Computed values

Th3Sn2N2 (space group #12)
functional: DFT (r2SCAN)
elastic shear modulus: 44 GPa
modulus of elasticity in tension: 113 GPa

defect chalcopyrite ZnIn2Te4, V_Te (q = 0) defect, Te-rich
functional: r²SCAN+rVV10
formation energy E_f: 2.0 eV

BiCd2O2(AsO4) (space group #36)
functional: G0W0 from r²SCAN (with r²SCAN's spin-orbit coupling added)
theoretical G0W0+SOC direct band gap: 4.26 eV
lowest direct bandgap relative to the fundamental bandgap (one-shot GW with spin-orbit interaction): 0.05 eV

Cu3GeS4(001) surface (space group #121)
functional: DFT (r2SCAN)
surface energy σ: 0.6 J/m^2

Li4Ni3Sn5O16 (space group #1)
functional: hybrid DFT (HSE06)
cell volume per atom: 11 Å^3/atom

Sc5Pd2Ga5 (space group #71)
functional: DFT (r2SCAN)
mass density: 5.93 g cm⁻³
energy relative to the most stable decomposition products: 38 meV/atom
cohesive energy: 4.29 eV/atom
N(E_F): 0.66 per eV per atom

TaSe4 (space group #124)
functional: r²SCAN+rVV10
formation energy from the elements: -0.6 eV/atom

full-Heusler Fe2VSi
functional: DFT (r2SCAN)
formation energy from the elements: -0.4 eV/atom

La(HCO2)3(10-11) surface (space group #160)
functional: DFT (r2SCAN)
surface energy σ: 0.4 J/m^2

Pd4B(001) surface (space group #15)
functional: DFT (r2SCAN)
surface energy σ: 1.5 J/m^2

BiSbSeBr (space group #166)
functional: r²SCAN+rVV10
elastic shear modulus: 13 GPa
modulus of elasticity in tension: 33 GPa

TaBeB (space group #187)
functional: DFT (r2SCAN)
mass density: 11.24 g cm⁻³
energy relative to the most stable decomposition products: -82 meV/atom
N(E_F): 0.06 per eV per atom

LaRh2Ge (space group #63)
functional: DFT (r2SCAN)
net magnetization: 0.0 μB/atom

AlTi3N2 (space group #194)
functional: DFT (r2SCAN)
formation energy from the elements: -1.5 eV/atom

TaRhSi (space group #62)
functional: DFT (r2SCAN)
*H2O adsorption energy ΔE from r2SCAN: -1.13 eV
*NH3 adsorption energy ΔE from r2SCAN: -1.49 eV
r²SCAN relative adsorption energy ΔΔE_ads(H2O − NH3): 0.36 eV

Sr2PaO4 (space group #55)
functional: DFT (r2SCAN)
K_0: 103 GPa